- the reaction H2* → 2 H* on Si-terminated tetragonal WSi2(112) precovered with 4.8 CH per nm², 1.24 nm² cell: harmonic transition-state theory on rev-vdW-DF2 (remark: this method missed its lab check on clean surfaces' barriers; the surface itself rearranges) decadic logarithm of the forward rate coefficient in s⁻¹ at 200 °C 3.9, decadic logarithm of the forward rate coefficient in s⁻¹ at 300 °C 4.9, decadic logarithm of the forward rate coefficient in s⁻¹ at 400 °C 5.6, log10 of the reverse rate constant in s⁻¹ at 300 °C, per site at unit coverages -3.5, log10 of the reactive sticking probability at 300 °C, assuming no blocking by the layer -6.6
- adsorbed-state dissociation Ru(CH3NC(CH3)NCH2)* → Ru* + CH3NC(CH3)NCH2* on RuAl(110) terminated by both Al and Ru: harmonic transition-state theory on RPBE//rev-vdW-DF2 (remark: the saddle has no imaginary mode on a rigid slab) decadic logarithm of the forward rate coefficient in s⁻¹ at 200 °C 0.0, decadic logarithm of the forward rate coefficient in s⁻¹ at 300 °C 2.1, decadic logarithm of the forward rate coefficient in s⁻¹ at 400 °C 3.6, log10 of the reverse rate constant in s⁻¹ at 300 °C, per site at unit coverages 4.0
- Ti(CH3)Cl3* → Ti(CH2)Cl3* + H* on Si-terminated C54-TiSi2(111) with 10.3 Cl/nm² preadsorbed, surface cell area 1.36 nm²: harmonic transition-state theory on optB88-vdW//rev-vdW-DF2 (remark: the same calculation in rev-vdW-DF2 missed its lab check on clean surfaces' barriers; the surface itself rearranges; the layer rearranges into a lower form than its reference; it may split as it lands; the layer has a lower arrangement that the search missed; counts from the reactant's rearranged layer; the top may be too high, as its layer is in a higher form than the reactant's; may include a further rebuilding of the surface; may be too fast, as any rise to the separated fragments isn't counted) decadic logarithm of the forward rate coefficient in s⁻¹ at 200 °C -6.8, decadic logarithm of the forward rate coefficient in s⁻¹ at 300 °C -3.6, decadic logarithm of the forward rate coefficient in s⁻¹ at 400 °C -1.4
- the reaction NbCl5* → NbCl4* + Cl* on Si-terminated NbSi2(10-12) precovered with 16.9 Nb per nm², 1.53 nm² cell: harmonic transition-state theory on rev-vdW-DF2 (remark: this method missed its lab check on clean surfaces' barriers; the surface itself rearranges; the layer rearranges into a lower form than its reference; an adsorbed state may be short-lived; it may split as it lands; counts from the reactant's rearranged layer; the top may be too high, as its layer is in a higher form than the reactant's; the layer is metastable; only an estimate, as no saddle converged; may be too fast, as any rise to the separated fragments isn't counted) decadic logarithm of the forward rate coefficient in s⁻¹ at 200 °C 12.0, decadic logarithm of the forward rate coefficient in s⁻¹ at 300 °C 12.0, decadic logarithm of the forward rate coefficient in s⁻¹ at 400 °C 12.1